tetragonal ScMnRuSi$_{2}$ (I$\bar{4}$m2, no. 119); HSE06; density of states within about 0.4 eV of the Fermi level 0.307 states/eV per atom; spin polarisation near the Fermi level 5.18 %; highest zone-centre vibration of the computed cell 483.2 cm⁻¹; largest spin moment on one atom 3.584 μB
tetragonal Mg$_{3}$Cu$_{2}$In (P4/mmm, no. 123); SG4; volume 17.5 Å³/atom
tetragonal SrSiN$_{2}$ (I$\bar{4}$2d, no. 122); r2SCAN; density 4.543 g/cm³; mean distance to the nearest neighbour 1.968 Å; lattice constant a 5.416 Å; lattice constant c 7.164 Å; mean distance from Si to its 4 nearest neighbours 1.754 Å
cubic Ni$_{4}$MnGe$_{3}$ (Im$\bar{3}$m, no. 229); PET-OMat-S (machine-learned potential) (remark: not the ground state); shear modulus (Hill average) 31.81 GPa; Young's modulus (Hill average) 88.78 GPa; elastic constant C11 160.1 GPa; elastic constant C12 132.4 GPa; elastic constant C44 54.84 GPa; Poisson's ratio (Hill average) 0.396
G-phase MnAl$_{12}$; SevenNet-l3i5 (machine-learned potential) (remark: without LO-TO splitting); highest zone-center phonon 323 cm-1
Zn2SSe (P3m1), at 2 GPa; PBEsol; calculated smallest direct gap 1.573 eV
CdHg2ZnTe4 (I-4); r2SCAN+D3(BJ)-ATM; hole mass (harmonic mean over directions) 0.102 m_e
CaF2-type iron disilicide; RPA@PBEsol (remark: doubtful: it includes the strain energy of another functional's geometry); formation energy -0.10 eV/atom [lab value: FeSi2 (β, Cmce): formation enthalpy = -81.2 kJ/mol]
Ga5P4Sb (I-4m2), on the lattice of In5P4Sb; HISS; calculated band gap 0.28 eV
rhombohedral Sc$_{2}$Ru$_{3}$Ir (R$\bar{3}$m, no. 166), at the lattice parameters of Sc$_{2}$Fe$_{3}$Ir; HSE06; lowest optical phonon at the zone centre (negative if imaginary) -26.55 cm⁻¹
Rh2CuAl (Fm-3m); PBEsol; formation energy -0.52 eV/atom
rhombohedral AgCuCl$_{6}$ (R$\bar{3}$, no. 148); LDA; density of states within about 0.2 eV of the Fermi level 1.015 states/eV per atom; shear modulus (Hill average) 7.23 GPa; Young's modulus (Hill average) 20.29 GPa; elastic constant C11 43.20 GPa; elastic constant C12 22.06 GPa; elastic constant C13 37.71 GPa
tetragonal Mg$_{2}$SiTe$_{4}$ (I$\bar{4}$2m, no. 121); r2SCAN; formation energy -0.62 eV/atom
monoclinic In$_{2}$Te (C2/m, no. 12), under biaxial strain of -1.5% in the (001) plane; LDA; volume 28.0 Å³/atom
NaBiZr2O6 (R3); HSE03+SOC; lowest optical phonon at the zone centre (negative if imaginary) 92.25 cm⁻¹
tetragonal BaMg$_{2}$AgAu (I4mm, no. 107); SOGGA; formation energy -0.36 eV/atom
hexagonal Rb$_{2}$Ga$_{2}$SiGe (P$\bar{6}$m2, no. 187), under biaxial strain of +2% in the (0001) plane; LDA; lowest optical phonon at the zone centre (negative if imaginary) 47.70 cm⁻¹
Ba2SrO3 (Immm); r2SCAN+D3(BJ)-ATM; electron effective mass 0.51 m_e
trigonal CsYHgF$_{6}$ (P312, no. 149), under uniaxial strain of +1% in the [0001] direction; PBEsol; lowest optical phonon at the zone centre (negative if imaginary) 50.82 cm⁻¹; mean electronic relative permittivity 2.198; long-wavelength refractive index (mean over directions) 1.483; birefringence (extraordinary less ordinary index) -0.083
α-silver aluminate, under 12 GPa pressure; r2SCAN; elastic constant C33 631.6 GPa; elastic constant C44 6.45 GPa; Poisson's ratio (Hill average) 0.380
monoclinic AlGaTe$_{3}$ (Cc, no. 9), under biaxial strain of +1% in the (100) plane; PBEsol; energy relative to the unstrained cell 1.157 meV/atom; mean in-plane stress, positive in tension 0.574 GPa
monoclinic Ag$_{2}$InAlS$_{2}$Se$_{2}$ (C2, no. 5); r2SCAN; electron effective mass 0.16 m_e
orthorhombic Li$_{5}$AgCu$_{4}$ (Cmmm, no. 65); r2SCAN; longest distance from Cu to its first shell of neighbours 2.643 Å
rhombohedral ordered Cd$_{0.25}$Zn$_{0.75}$Se (R3m, no. 160), +2.4% (11$\bar{2}$0) biaxial strain, out-of-plane dimension fixed; HSE06 (remark: without LO-TO splitting); highest zone-center phonon 221 cm-1